Computed values

## an O vacancy with added H near the interface of Al2O3 on GaN(0001), 0.8 Å into the amorphous Al2O3 from interface 1, the Ga face, (0001), of GaN against Al2O3
HSE06 results
remark: one site in one model; a lower structure may be missing; includes a wider rearrangement of the stack; not checked against measurements
binding energy (positive if bound) relative to interstitial H 5.1 Å into the amorphous Al2O3 (Fermi level at mid-gap of GaN): -0.55 eV